formula; symmetry; system; experiment; method; remark; result
MgAl2O4 spinel; Fd-3m; interstitial Pd; -; DFT-HSE06; "a lower state may be missing; the guest may have taken a host atom's site; less sure for a partly filled d or f shell; the host's gap may be too narrow; this method missed its lab check"; "trap level E_t − E_v (4+/3+) 1.14 eV; trap depth E_c − E_t (4+/3+) 6.04 eV"
Al/Rh(111) (single adatom, B step, triangular microfacet); -; -; -; transition-state theory on PBEsol; the same calculation in r2SCAN+rVV10 missed its lab check on barriers; "k_hop,down per path (T = 25 °C) 390 s⁻¹; k_hop,down per path (T = 100 °C) 40000 s⁻¹; k_hop,down per path (T = 250 °C) 8e+06 s⁻¹; k_hop,down per path (T = 400 °C) 1.5e+08 s⁻¹"
the reaction Si2H6* → SiH3SiH2* + H* on Co/Si-terminated CoSi(100) precovered with 8.5 Cl per nm²; -; 1.17 nm² cell; -; rev-vdW-DF2; "this method missed its lab check on clean surfaces' barriers; the layer rearranges into a higher form than its reference, and a lower one may exist; it binds differently on the clean surface"; transition-state energy relative to that on the clean surface, both referenced to the gas phase 2.87 eV
amorphous In-Ga-Zn oxide (In:Ga:Zn = 4:1:1); -; In atom (bonded to 6 O at 2.14 to 2.26 Å), defect-free, quenched sample 5; -; DFT-r2SCAN; "such values missed their lab check, which had only other elements; a learned potential made the glass; the sign means little, as η is near 1"; "¹¹⁵In quadrupolar coupling constant C_Q 127 MHz; electric field gradient asymmetry parameter 0.94"
reaction Si3H8* + Cl* → SiH3SiH2SiH2* + HCl* on Ni-terminated δ-Ni2Si(100) (axes b < a < c) precovered with 5.7 Cl per nm²; -; surface cell area 1.05 nm²; -; rev-vdW-DF2; "not checked against measurements; an adsorbed state may be short-lived; it may split as it lands; an adsorbate has partly split"; ΔE of reaction with adsorbates at infinite separation -0.06 eV
Ni(3 3 1) surface; Fm-3m, No. 225; vicinal to (111), no surface reconstruction; Ni (fcc, Fm-3m): work function 5.15 eV; DFT-PBEsol; not checked against measurements; work function 4.77 eV
hydrolysis of the Si-Si bond in Si(SiH3)F2-SiH3 (a cluster model of silicon) in aqueous solution; -; no explicit water beyond the model, etchant concentration 1 mol·L⁻¹, direct mechanism, no adduct formed; -; DLPNO-CCSD(T)/CBS//B3LYP-D4 plus ωB97M-V/SMD solvation; this method missed its lab check; "ΔG(separated reactants → reactant complex) at 25 °C 14.4 kJ mol⁻¹; Gibbs energy of the transition state relative to the separated reactants (Si-O forming, Si-Si breaking and H transfer, 25 °C) 151.6 kJ mol⁻¹; free energy of the product complex with respect to the isolated reactants at 25 °C -100.9 kJ mol⁻¹"
monoclinic HfO2; P21/c, No. 14; complex formed by Nb at the Hf position and C at the O position, charge 0, spin 1/2, on the O site with 4 Hf at a mean 2.20 Å, about C1 symmetry, nucleus: O with 1 Nb at 2.03 Å and 2 Hf at 2.08 to 2.13 Å, 2.73 Å from the atom with the most spin; -; PBEsol on HSE06 geometries; this charge is never the stable one; "Fermi contact hyperfine coupling a_iso of ¹⁷O -5.39 MHz; electron–nuclear dipolar coupling constant T for ¹⁷O (A∥ = A_iso + 2T) -3.18 MHz; ¹⁷O quadrupolar coupling constant C_Q -1.43 MHz; integrated spin magnetization in the atom's Voronoi volume 0.019 electrons"
near-interface V_O–H defect in the Al2SiO5/GaN(0001) stack; -; a-Al2SiO5/GaN(0001) Ga-face, interface 1, 0.8 Å into the a-Al2SiO5; -; DFT-HSE06; "one site in one model; the passivant doesn't stay bonded at the defect; this method missed its lab check"; Fermi level position above the GaN VBM where the stable charge state changes between +3 and +1 1.88 eV
SiHCl3* → SiHCl2* + Cl* on Ni/Si-terminated NiSi(111) with 1.9 acac per nm²; -; 1.54 nm² cell, acac: acetylacetonate; -; RPBE//rev-vdW-DF2; not checked against measurements; ΔE of reaction with adsorbates at infinite separation -0.85 eV
amorphous oxide of In and Ga in the atomic ratio 1:2; -; "O atom (bonded to 1 In and 3 Ga; 2.57 Å from the defect) at an O vacancy (charge 0; the missing O was bonded to 1 In and 2 Ga; nearest metals Ga at 1.2 Å, In at 2.2 Å, Ga at 2.6 Å, Ga at 2.8 Å and Ga at 3.5 Å)"; -; DFT-r2SCAN; "not checked against measurements; a learned potential made the glass; with the core hole its sign may differ"; "initial-state contribution to the O 1s binding energy shift from the average over O atoms in the defect-free film 0.05 eV; defect-induced initial-state shift in the O 1s binding energy of the same atom -0.01 eV"
hydroxylated wurtzite ZnO(10-10) bearing terminal OH, bridging OH and H2O at 3.0, 3.0 and 3.0 per nm² respectively; -; "C atom (in C9H24HfN3; bonded to 3 H and C; one of 3 alike) of the adsorbed product of the step O-H* + Hf(NEtMe)4 → O-Hf(NEtMe)3* + HNEtMe, 0.75 nm⁻² coverage"; -; PBEsol ΔSCF on r2SCAN+rVV10 geometries; "its lab check passed, but had no case like this; the product may have lower forms"; C 1s binding energy (referenced to the vacuum level of the adsorbate-free surface, calibrated to one measured line) 289.06 eV
a free-standing (101) film of 8 cation layers cut from polar orthorhombic (Pca21) ZrO2; -; polar axis c, with 1 HF taken up on each face per 37 Å² cell; -; PBEsol on r2SCAN+rVV10 geometries; not checked against measurements; energy of the uncleaved crystal above the bulk monoclinic phase (space group P21/c) 52.3 meV per cation
La-substituted Pbca HfO2 (antipolar orthorhombic), La/(all cations) = 6.25%, compensating O vacancy site fraction = 1.56%; -; Hf30La2O63 SQS supercell, one configuration, matched to the polar phase's (001) plane at +1% biaxial strain, own lowest-energy orientation; -; DFT (LDA); not checked against measurements; relative energy (polar Pca2_1 film = 0) -15.3 meV per formula unit
AlN (wurtzite), In content 16.7% and La content 16.7% of cation sites; -; zero stress, single Al32In8La8N48 SQS, homogeneous polarization switching via the nonpolar h-BN-like phase; -; DFT (LDA); not checked against measurements; "switching barrier E_b 294.9 meV per formula unit; ΔE(reversed − initial), same dopant site occupancy 0.2 meV per formula unit; spontaneous polarization P_s (half the switched charge along c) 118.9 μC/cm2"
clean 4H-SiC(11-20) surface; -; "Cl atom (in ClH2Si; bonded to Si, and to Si of the surface) of reacted SiH2Cl2 (split into ClH2Si (on C and Si) and Cl (on Si)), 0.93 nm⁻² coverage"; -; PBEsol ΔSCF on r2SCAN+rVV10 geometries; "not checked against measurements; other products may be lower"; Cl 2p3/2 BE shift (reference: Cl attached to Si in SiH2Cl2 vapor) -0.48 eV